Simulation summary

- LaIrNi (P-6m2): PBEsol Fermi velocity averaged over the Fermi surface 1.802 10⁵ m/s, Hill-averaged shear modulus G_H 42.62 GPa, E_Hill 114.8 GPa, elastic modulus C11 232.1 GPa, elastic modulus C12 146.5 GPa, elastic modulus C13 68.93 GPa
- VWNbRu (F4̄3m, cubic): PBEsol (remark: doubtful) Fermi velocity averaged over the Fermi surface 2.808 10⁵ m/s